Simulation summary

r²SCAN+U predicts that monoclinic Ba3CrHf2O9 (#12) has an isochoric specific heat capacity (298 K) of 0.318 J/(g K).